Computed values

The (10-10) surface of wurtzite ZnSe [P63mc] (14.0 Å film) was studied in HSE06@PBE, where its theoretical band-gap energy equals 2.47 eV. In experiments on bulk ZnSe (wurtzite, P63mc), the band gap is 2.8 eV (0 K, direct). Within HSE06@PBE, Mg2Cd2HgTe5 [C2] is found to have a theoretical band-gap energy of 1.74 eV. K₃AuSi₄ [Pmmn, orthorhombic] was studied in DFT (r2SCAN), where its theoretical band-gap energy equals 0.94 eV. Within hybrid DFT (HSE06), WMoSSe3 [Pmn21] is found to have a theoretical band-gap energy of 1.28 eV.